First-principles data

When Mn substituting for Mg (next to 12 Cu and 4 Mg) in SrMg3Cu8 in P3m1 (1 in 9) is calculated with HSE06 hybrid DFT, the substitution energy is 0.3 eV.
We ran r2SCAN meta-GGA on the Zr<sub>Sc</sub> defect in rock-salt ScN in Fm-3m (1 in 16) and found that its substitution energy is -0.2 eV.
We ran MS-B86bl on a sheet of InGaTe2 in P-3m1 (1 layer) (remark: doubtful: it includes the strain energy of another functional's geometry) and found that its enthalpy of formation is -0.3 eV atom⁻¹.
We ran DFT-LDA on the (100) surface plane of YGeS in I4/mmm (5.6 Å film) (remark: doubtful: it includes the strain energy of another functional's geometry) and found that its surface formation energy is 1.3 J m⁻².
We ran GGA-PBEsol on the Cu<sub>Rh</sub> defect (site 2 of 3) in Rh<sub>3</sub>Ru<sub>11</sub> in P3m1 (11.1% Cu) (remark: doubtful: the differences between the cells may be largely numerical noise or rounding) and found that its N(E) within ~0.4 eV of E<sub>F</sub> is 0.932 states/eV per atom.
We ran HSEsol on TiNb2Ru6Al3 in C2/m and found that its N(E) within ~0.4 eV of E<sub>F</sub> is 0.349 states/eV per atom.
When the (11-20) surface plane of Al<sub>4</sub>InAsSb<sub>4</sub> in R3m (6.5 Å film) is calculated with DFT-LDA, the E<sub>vac</sub> − E<sub>VBM</sub> is 5.2 eV.
When the Zr<sub>Hf</sub> defect (next to 2 Se and 4 Te) in Hf<sub>4</sub>SSe<sub>4</sub>Te<sub>3</sub> in P1 (1 in 8) is calculated with HSE06+D3(BJ), the N(E) within ~0.4 eV of E<sub>F</sub> is 0.135 states/eV per atom.